When IrLa₂Zn₃ (Cm) is calculated with r²SCAN, the electronic DOS at the Fermi energy is 0.57 per eV per atom. We ran r²SCAN on SrIr3Al2 (P6/mmm) and found that its Re(ε) at 633 nm is -14 and its imaginary part of the dielectric function at 633 nm is 12.